Computed values

| Compound | Symmetry | Functional | Result |
|---|---|---|---|
| Ti3MnAl3Ge2 | P-62m | r²SCAN | product of resistivity and electron mean free path along the least favourable axis 49.8 ×10⁻¹⁶ Ω m² |
| SbTe4Ti | C2/m, no. 12 | r2SCAN+rVV10 | reflectance (λ = 450 nm) 49 %; reflectance (λ = 550 nm) 43 %; reflectance (λ = 633 nm) 41 %; reflectance (λ = 650 nm) 42 % |
| BaLi2O7V2 | R32, no. 155 | r²SCAN | volume per atom 17.6 Å3/atom |
| BaSn4 | Cmcm | r²SCAN | density of states at the Fermi level with spin-orbit coupling 0.48 per eV per atom |
| In2Sc13 | P-1, no. 2 | r²SCAN | volume per atom 24.4 Å3/atom |
| GeY | I4_1/amd, no. 141 | r²SCAN | volume per atom 22.8 Å3/atom |
| Au4Cu2Zn | I4/mmm, no. 139 | r²SCAN | zz component of the Cu electric-field-gradient tensor in its principal axis system 0.42 ×10²¹ V/m²; EFG asymmetry parameter η at the Cu site 0.33; magnitude of e²qQ/h at the Cu site 2.25 MHz; highest NQR transition frequency for Cu 1.15 MHz; zz component of the Zn electric-field-gradient tensor in its principal axis system 3.26 ×10²¹ V/m²; EFG asymmetry parameter η at the Zn site 0.00 |
| AgCl4CsNa2 | Cmcm, no. 63 | HSE | theoretical direct gap Eg^dir 4.74 eV; bandgap calculated with spin–orbit coupling (SOC) 4.69 eV |